{"formula": "silicon (Si)", "sg": "Fd-3m", "case": "stretched along [100] with all other stress components relaxed to a constant 8 GPa hydrostatic pressure, stress and strain in excess of their hydrostatic values", "xc": "DFT-PBEsol", "true axial stress σt under 1% tensile strain [GPa]": 1.27, "true axial stress σt under 2.5% tensile strain [GPa]": 3.24, "true axial stress σt under 5% tensile strain [GPa]": 6.74, "true axial stress σt under 7.5% tensile strain [GPa]": 10.4, "true axial stress σt under 10% tensile strain [GPa]": 14.1, "true axial stress σt under 12.5% tensile strain [GPa]": 17.8}
{"formula": "neutral Si–O bond hydrolysis in Si(OH)3–OSi(OH)3 (SiO2 cluster model) in water", "case": "1 further explicit water, in pure water, associative path", "xc": "DLPNO-CCSD(T)/CBS//B3LYP-D4 plus ωB97M-V/SMD solvation", "remark": "this method missed its lab check", "Gibbs free energy barrier at 25 °C (largest rise from the reactants or any preceding minimum) [kJ mol⁻¹]": 117.2, "per-bond log10 TST rate (rate in s⁻¹) in water alone at T = 25 °C": -7.7}
{"formula": "a-Si3N4 with an areal density of 4.3 per nm² for NH2 and 4.3 per nm² for NH", "case": "reaction N-H* + Mo(NMe2)4 → N-Mo(NMe2)3* + HNMe2 (Mo(NMe2)4 = tetrakis(dimethylamido)molybdenum), surface cell area 1.16 nm²", "xc": "r2SCAN+rVV10", "remark": "not checked against measurements; its edge-sharing tetrahedra may be unusually reactive; one patch of a glass that a learned potential made; the slab has a lower form", "net reaction energy with reactants and products at infinite separation [eV]": -0.39}
{"formula": "hydroxylated alpha-phase Al2O3 (0001) with 15.3 × 10¹⁴ bridging OH groups per cm²", "case": "C atom (bonded to 3 H and C; one of 2 alike) of intact adsorbed ZnEt2, surface coverage 0.73 nm⁻²", "xc": "r2SCAN+rVV10", "distance from C to its nearest bonded H neighbour [angstrom]": 1.09, "max. C-H bond distance [angstrom]": 1.10, "interatomic distance between bonded C atoms [angstrom]": 1.54, "vertical position with respect to the top non-H surface atom prior to adsorption [angstrom]": 3.2}
{"formula": "surface-methylated a-SiO2 mimicking SiOCH (per nm²: 2.8 Si-CH3, 1.4 OH) with O-MoF5* grafted by reaction of MoF6 at O-H* (byproduct HF)", "case": "H2 adsorbed, A = 1.45 nm², P = 10 Pa", "xc": "transition-state theory on rev-vdW-DF2//r2SCAN+rVV10", "remark": "not checked against measurements; one patch of a glass that a learned potential made; the slab may have a lower form", "log10 θeq of the intact molecule at 250 °C, neglecting reactions": -7.0}
{"formula": "bare Ru(0001) slab", "case": "tricarbonyl(trimethylenemethane)ruthenium adsorbed on a full inhibitor layer of (dimethylamino)trimethylsilane (bound by SiMe3(NMe2) → SiC5H14N* + ½ H2; 1.9 per nm²), less one molecule per cell,, A = 1.57 nm², P = 10 Pa", "xc": "transition-state theory on r2SCAN+rVV10", "remark": "not checked against measurements; with estimated vibrations", "log10 θeq of the intact molecule at 250 °C, neglecting reactions": 0.0}
{"formula": "bare Mo(110)", "case": "MoCl5 adsorbed on a full inhibitor layer of methanesulfonic acid (bound by MeSO3H → CH3SO3* + ½ H2; 5.9 per nm²), 1.54 nm² cell", "xc": "r2SCAN+rVV10", "remark": "the adsorbed precursor is ionized, so this holds only at about one per cell", "shortest distance from the molecule's Cl to an inhibitor's H [angstrom]": 2.53, "Δz of the precursor's Mo from the undisturbed layer's top heavy atom, positive above it [angstrom]": 3.3, "Q_Bader(adsorbate) [e]": -0.78}
{"formula": "dissociation of adsorbed Mo(CO)5 into adsorbed Mo(CO)4 and CO on Si-terminated hexagonal MoSi2(10-11)", "xc": "harmonic transition-state theory on rev-vdW-DF2", "remark": "this method missed its lab check on barriers", "log10 of the reverse rate coefficient in s⁻¹ per surface site at 300 °C, for unit coverages of the reacting species": 3.0}
{"formula": "fragmentation of surface-bound Mo(HI)(NH)I3 into surface-bound Mo(NH)I3 and HI on the (001) face of beta-Mo2N terminated by molybdenum and nitrogen", "xc": "harmonic transition-state theory on RPBE//rev-vdW-DF2", "remark": "the program warned about an electronic state; only an estimate, as no saddle converged", "log10 of the forward rate coefficient in s⁻¹ at 200 °C": 12.1, "log10 of the forward rate coefficient in s⁻¹ at 300 °C": 12.1, "log10 of the forward rate coefficient in s⁻¹ at 400 °C": 12.1, "log10 of the reverse rate coefficient in s⁻¹ per surface site at 300 °C, for unit coverages of the reacting species": 9.6}
{"formula": "gas-phase ligand-exchange reaction MoF6 + SiH2Cl2 → MoHF5 + SiHCl2F", "xc": "transition-state theory with Eckart tunneling on ωB97M-V//ωB97X-D3(BJ)", "remark": "not checked against measurements", "log10 of the ratio of reaction rate to collision rate at 100 °C in the high-pressure limit": -17.4, "log10 of the ratio of reaction rate to collision rate at 200 °C in the high-pressure limit": -14.9, "log10 of the ratio of reaction rate to collision rate at 300 °C in the high-pressure limit": -13.3, "log10 of the ratio of reaction rate to collision rate at 400 °C in the high-pressure limit": -12.1}
{"formula": "gas-phase dissociation SiF4(PMe3) → SiF3(PMe3) + F", "xc": "PBE0-D3(BJ)//ωB97X-D3(BJ)", "remark": "not checked against measurements", "bond dissociation energy at 0 K [eV]": 6.29}
{"formula": "CoI2⁺ + O + 2e⁻ channel in electron ionization of gaseous CoOI2", "xc": "PBE0-D3(BJ)//ωB97X-D3(BJ)", "remark": "not checked against measurements; a ground state's spin is unsure; an electronic state is unsure", "minimum energy thermochemically required for the reaction at 0 K [eV]": 11.13}
{"formula": "short-circuited NiAl(110)/ZrO2(001)/NiAl(110) capacitor with a ferroelectric Pca2_1 film", "case": "MFM stack with abrupt interfaces, single-domain FE of 8 cation layers, CsCl-type NiAl strained to the FE lattice, P counted from nonpolar cubic fluorite", "xc": "r2SCAN+rVV10", "remark": "not checked against measurements", "minor principal strain imposed on the electrode to fit the film (positive in tension) [%]": -7.8, "maximum in-plane principal strain applied to the electrode to match the film (positive for tension) [%]": -6.1}
{"formula": "amorphous InGaZnO4", "case": "Zn atom (bonded to 5 O; 3.78 Å from the defect) at an O vacancy holding two H (charge 0; as two H on metals; the missing O was bonded to 2 In and 1 Ga; nearest metals In at 2.0 Å, Ga at 2.0 Å, In at 2.9 Å, Ga at 3.6 Å and Ga at 3.9 Å)", "xc": "DFT-r2SCAN", "remark": "such values missed their lab check; a learned potential made the glass; includes a lasting rearrangement of the glass", "⁶⁷Zn NMR quadrupolar coupling parameter C_Q [MHz]": 18.5, "asymmetry ηQ of the quadrupole coupling tensor": 0.40}
{"formula": "a-In–Ga–Zn–O with cation ratio In:Ga:Zn = 4:1:1", "case": "In atom (bonded to 5 O at 2.10 to 2.23 Å), no defects, quench #3", "xc": "r2SCAN with semicore states", "remark": "such values missed their lab check, which had only other elements; a learned potential made the glass", "¹¹⁵In NQCC (C_Q) [MHz]": 320}
{"formula": "borophosphosilicate glass with three B and two P to 14 Si (modelled as Si28B6P4O75)", "case": "reaction P-O + HF → P-F + H-O of one molecule with one P-O bond, at one 1.56 Å bond picked for a low transition state, with the attacked P bonded to 4 O, and the leaving O to 1 P and 1 Si at an angle of 147° to the bond, at the transition state", "xc": "r2SCAN+rVV10", "remark": "the glass is a bond-switching model; other bonds change too; the highest of 3 saddles; the H passes by way of another atom; a higher saddle may lie on the way", "q_Bader(attacked P) [e]": 3.78, "net atomic charge of the leaving O from Bader analysis [e]": -1.52, "atoms-in-molecules (AIM) net charge of the molecule's fluorine [e]": -0.80, "net atomic charge of the transferred H from Bader analysis [e]": 0.69}
{"formula": "wurtzite gallium nitride", "sg": "P63mc", "case": "Al_Ga–N_i, charge +1, spin 1, about Cs symmetry, nucleus: N with 1 N at 1.26 Å and 2 Ga at 1.96 Å, part of the defect and with the most spin", "xc": "r2SCAN on HSE06 geometries", "remark": "in a test radical the isotropic part was over 25% off the all-electron value", "¹⁴N Fermi contact hyperfine constant [MHz]": 24.4, "¹⁴N anisotropic hyperfine constant b (A∥ = a + 2b) [MHz]": 13.0}
{"formula": "gaseous Ru(PF3)2", "case": "name: bis(trifluorophosphine)ruthenium", "xc": "PBE0-D3(BJ)//ωB97X-D3(BJ)", "remark": "a ground state's spin is unsure", "singlet–triplet splitting ΔEST (singlet minus triplet, no ZPE) [eV]": 0.02}
{"formula": "SiF3N(CH3)2* → SiF2N(CH3)2* + F* on the Si-terminated Mo3Si(110) surface", "xc": "RPBE//rev-vdW-DF2", "remark": "the barrier may be too low, as DFT didn't follow the whole path; DFT didn't follow the whole path; the reactant is unbound in this method, so this means little", "ETS − EIS, with the adsorbed reactant as initial state [eV]": 0.76}
{"formula": "surface reaction CHCC_ads → CH_ads + C2_ads at the Co/Si-terminated (100) surface of CoSi", "xc": "optB88-vdW//rev-vdW-DF2", "remark": "not checked against measurements", "ΔE_rxn (species adsorbed separately) [eV]": 0.51}
{"formula": "nickel monoaluminide (NiAl)", "sg": "Pm-3m", "case": "Ar trapped at a vacancy of Ni, 8 Al and 6 Ni around the argon atom", "xc": "DFT-r2SCAN", "smallest ħω of the three localized Ar modes in a rigid host lattice [meV]": 25, "Ar vibrational energy ħω (middle of three modes, frozen host lattice) [meV]": 25, "ħω_max of the three Ar modes (fixed host) [meV]": 25}
{"formula": "gas-phase reaction Al(iPr-amd)Cl2 → Al(CH3CH(CH3)NC(CH3)NCHCH3)Cl2 + CH3", "case": "iPr-amd: N,N'-diisopropylacetamidinate", "xc": "rev-vdW-DF2//PBE0-D3(BJ)", "remark": "not checked against measurements", "ΔH_298K of reaction [kJ mol⁻¹]": 305.2}
{"formula": "monoclinic hafnium oxide", "case": "Ta_i, net magnetization 0 μB (q = +1), 1 μB (q = 0)", "xc": "DD-r2SCAN", "remark": "a lower electronic state was found; the host also self-traps holes; such values missed their lab check", "photon energy of vertical emission on hole capture at charge 0, if radiative [eV]": 4.22, "vertical valence-band-to-defect transition energy, initial charge +1 [eV]": 6.45}
{"formula": "gaseous InBr3(PMe3)", "case": "name: tribromo(trimethylphosphine)indium", "xc": "ωB97X-D3(BJ)", "center-to-ligand In-Br separation [angstrom]": 2.470, "In–P interatomic distance [angstrom]": 2.534, "∠Br–In–Br [deg]": 116, "θ_Br-In-P [deg]": 101}